Computed values

r²SCAN+SOC gives the (10-10) surface of CaPtSn in P-62m (6.4 Å film) a DOS within ~0.2 eV of E_F of 0.432 states/eV per atom.

DFT-PBEsol gives a neutral carbon monovacancy (VC) (site 3 of 3) in monoclinic HfTi₃Mo₄C₈ in P2/m, No. 10 (calculated in a cell of 32 atoms) a DOS within ~0.4 eV of E_F of 0.341 states/eV per atom.

HISS gives the (110) surface of tetragonal NbMo₂ in I4/mmm, No. 139 (9.0 Å slab) a computed band gap of 0.0 eV.

r²SCAN+D3(BJ)-ATM predicts that the (112̄0) surface of hexagonal Zr₂Sn in P6₃/mmc, No. 194 (10.0 Å slab) has a specific surface energy of 1.6 J m⁻².

DFT-r2SCAN gives triclinic Ni₈SnAs₂ in P1̄, No. 2 a computed band gap of 0.0 eV.

HISS gives orthorhombic Y₂Cu₂O₅ in Pnma, No. 62 a computed largest E_g near the Fermi energy of 3.338 eV and a computed ε(lowest unoccupied) − ε(highest occupied) of 0.364 eV.

DFT-HSE06 predicts that a palladium-for-platinum substitution (PdPt) (site 1 of 2) in D0c Pt₃Al (1 out of 24) (remark: doubtful: it includes the strain energy of another functional's geometry) has a substitution energy of 0.1 eV.

HSEsol+SOC predicts that the (100) surface of tetragonal FrCdP in P4/nmm, No. 129 (11.2 Å slab) has an ionization energy of 3.3 eV.

DFT (LDA) predicts that the (110) surface of tetragonal TiPt₂Cu in P4/mmm, No. 123 (4.6 Å slab) has a DOS within ~0.2 eV of E_F of 0.431 states/eV per atom.

PET-OMAD-S (machine-learned potential) gives a neutral phosphorus monovacancy (VP) in tetragonal Zr₂Cu₂Si₂AsP in P4mm, No. 99 (32-atom cell, chemical potentials of the pure elements) a ΔE_f of 2.5 eV.

DFT-r2SCAN predicts that tetragonal Ga₂BiSb in P4̄m2, No. 115 has an alloy formation enthalpy from the F4̄3m parent compounds GaSb and GaBi of 6.916 meV per atom.

DFT-HSE06 gives the (100) surface of tetragonal VRu₄Ge₃ in I4/mmm, No. 139 (8.4 Å slab) a magnetic moment per atom of 0.0 Bohr magnetons per atom.

DFT-r2SCAN gives monoclinic YMn₃Al₂Ga₂O₁₂ in C2/m, No. 12 (remark: not the ground state) a computed band gap of 2.8 eV.

r²SCAN+SOC gives the (11-20) surface of NbTi2SiC4 in P3m1 (8.1 Å film) a DOS within ~0.2 eV of E_F of 0.317 states/eV per atom.

DFT (LDA) predicts that the (110) surface of cubic TiRuCoAl in F4̄3m, No. 216 (4.2 Å slab) (remark: doubtful) has a DOS within ~0.2 eV of E_F of 0.861 states/eV per atom.

vdW-DF-C09 predicts that the (001) surface of marrite (AgPbAsS₃) (10.8 Å slab) (remark: doubtful: it includes the strain energy of another functional's geometry) has a specific surface energy of 0.5 J m⁻².

DFT (LDA) predicts that a sheet of TiCl2 in Fmm2 (2 layers) has a CBM depth below vacuum of 3.6 eV.

r²SCAN+rVV10 gives the (100) surface of tetragonal YAgSe₂ in P4̄2₁m, No. 113 (9.9 Å slab) (remark: doubtful: it includes the strain energy of another functional's geometry) a specific surface energy of 0.7 J m⁻².

DFT-r2SCAN gives a neutral yttrium antisite on the palladium site (YPd) in hexagonal Y₃Pd₃Ag₂ in P6₃/mcm, No. 193 (calculated in a cell of 32 atoms) an average outward displacement of the defect's nearest neighbors of 0.300 angstrom and a largest host-atom relaxation distance of 1.952 angstrom.

DFT-HSE06 predicts that the (101̄0) surface of hexagonal ThNiAl in P6̄2m, No. 189 (18.0 Å slab) (remark: doubtful: it includes the strain energy of another functional's geometry) has a specific surface energy of 1.6 J m⁻².

vdW-DF2 gives a lutetium-for-calcium substitution (LuCa) in rhombohedral CaTiSb₂ in R3m, No. 160 (1 out of 7) (remark: doubtful: it includes the strain energy of another functional's geometry) a substitution energy of 0.7 eV.

DFT-HSE06 predicts that Sr2Pd3CuZn4 in P-4m2 has an E_f of -0.5 eV atom⁻¹.

rVV10 gives a 2D slab of orthorhombic InSb₃S₆ in Cmc2₁, No. 36 (1 layer thick) an E_f of -0.3 eV atom⁻¹.

PET-OMat-S (machine-learned potential) predicts that BaMg6Ag2 in P4/mmm has an E_f of -0.1 eV atom⁻¹.